DFT results

Compound & Symmetry & System & Functional & Remark & Result \\
\hline
orthorhombic K$_2$AgNbS$_4$ & Fddd & - & r2SCAN+rVV10 & - & magnetization M 0.0 μB per atom \\
orthorhombic Pt$_2$Al & Pnma & - & r²SCAN & - & elastic shear modulus 65 GPa; elastic modulus (E) 177 GPa \\
CePd4Al8 & I4/mmm & - & r²SCAN & the magnetic order is undecided & magnetization M 0.0 μB per atom \\
orthorhombic K$_3$Al$_3$Sb$_4$ & Pnna & - & r²SCAN & - & formation enthalpy -0.5 eV/atom \\
monoclinic Mg$_8$Cd$_{16}$Zn$_7$PdO$_{32}$ & C2/m & - & r2SCANh & - & volume per atom 11 A^3/atom \\
(331) cubic Ag$_4$Au$_9$ surface & Fm$\bar{3}$m & - & r²SCAN & - & work function 4.7 eV \\
(012) orthorhombic BiAlO$_3$ surface & Pmc2$_1$ & - & r²SCAN & - & surface energy σ 1.0 J/m² \\
Hf4Ru7As6 & Im-3m & (111) surface & r²SCAN & - & r²SCAN adsorption energy E$_{ads}$ of molecularly adsorbed CH$_4$ -0.16 eV \\